Simulation summary

r²SCAN predicts that Zr₂Al (space group #140) has an elastic constant (C11) of 134 GPa, an elastic constant (C12) of 86.3 GPa, an elastic constant (C13) of 85.5 GPa, an elastic constant (C33) of 159 GPa, an elastic constant (C44) of 73.6 GPa and an elastic constant (C66) of 57.7 GPa.

r²SCAN gives Fe₇Ni₂ (space group #164) an elastic constant (C11) of 329 GPa, an elastic constant (C12) of 139 GPa, an elastic constant (C13) of 100 GPa, an elastic constant (C33) of 340 GPa, an elastic constant (C44) of 78.0 GPa and an elastic constant (C14) of -28.1 GPa.

r²SCAN+rVV10 gives Hg₂ReO₅ (space group #2) an elastic constant (C44) of 17.0 GPa, an elastic constant (C55) of 7.5 GPa, an elastic constant (C66) of 12.3 GPa, an elastic constant (C14) of 2.5 GPa, an elastic constant (C15) of -1.7 GPa and an elastic constant (C16) of -2.3 GPa.

r²SCAN predicts that Y₄Co₃Al₁₆ (space group #123) has an elastic constant (C11) of 193 GPa, an elastic constant (C12) of 63.1 GPa, an elastic constant (C13) of 40.4 GPa, an elastic constant (C33) of 210 GPa, an elastic constant (C44) of 67.7 GPa and an elastic constant (C66) of 90.6 GPa.

r²SCAN+U gives Zn₂CrTa₂O₈ (space group #2) an elastic constant (C11) of 245 GPa, an elastic constant (C12) of 118 GPa, an elastic constant (C13) of 70.6 GPa, an elastic constant (C22) of 227 GPa, an elastic constant (C23) of 94.0 GPa and an elastic constant (C33) of 173 GPa.

r²SCAN gives Y(BH4)3 (space group Fm-3c) an elastic constant (C11) of 80.3 GPa, an elastic constant (C12) of 7.4 GPa and an elastic constant (C44) of 11.4 GPa.

r²SCAN gives ZrNiRhIr (space group #47) an elastic constant (C44) of 146 GPa, an elastic constant (C55) of 140 GPa and an elastic constant (C66) of 131 GPa.

r²SCAN+rVV10 predicts that C₂₄H₁₆Cd₂N₁₈ (space group #2) has an elastic constant (C11) of 23.6 GPa, an elastic constant (C12) of 9.6 GPa, an elastic constant (C13) of 9.1 GPa, an elastic constant (C22) of 20.7 GPa, an elastic constant (C23) of 7.3 GPa and an elastic constant (C33) of 32.1 GPa.